Calculated properties

## rhombohedral BaTiO3 (R3m), Ta on Ti's site
DD-RSH-CAM results
remark: this method missed its lab check on levels
ZPL position for hole capture by a center of charge 0: 3.73 eV
relaxation energy E_rel (hole capture, initial charge 0): 1.10 eV
average phonon energy for hole capture in charge state 0: 79 meV
Huang–Rhys factor (lower bound) for hole capture in the 0 charge state: 13.9
classical activation barrier to radiationless hole capture at a centre of charge 0: 1.57 eV
emission maximum assuming radiative hole capture by a center of charge 0: 2.63 eV